r2SCAN+rVV10 predicts that C<sub>16</sub>H<sub>12</sub>F<sub>4</sub>N<sub>2</sub>O<sub>3</sub>S (P-1) has an electrons per atom (filled shells, N 2p) of 3.9, a band centre from the valence band top (filled shells, N 2p) of -5.12 eV, an electrons per atom (filled shells, S 3p) of 3.7, a band centre from the valence band top (filled shells, S 3p) of -3.21 eV, an electrons per atom (filled shells, F 2p) of 5.2 and a band centre from the valence band top (filled shells, F 2p) of -6.13 eV.